## gaseous ZnMe2(SMe2), name: (dimethyl sulfide)dimethylzinc
ωB97M-V//ωB97X-D3(BJ) results
remark: the ion is at best metastable
S 3p contribution to the orbital occupied by the extra electron in the fragmented anion: 88 %
H 1s contribution to the orbital occupied by the extra electron in the fragmented anion: 5 %
C 2p contribution to the orbital occupied by the extra electron in the fragmented anion: 4 %
rms radius of the added electron's orbital after fragmentation of the anion: 1.7 Å

## gaseous EtSH, name: ethanethiol
ωB97M-V//ωB97X-D3(BJ) results
remark: the ion is at best metastable
S 3p contribution to the orbital occupied by the extra electron in the fragmented anion: 97 %
rms radius of the added electron's orbital after fragmentation of the anion: 1.5 Å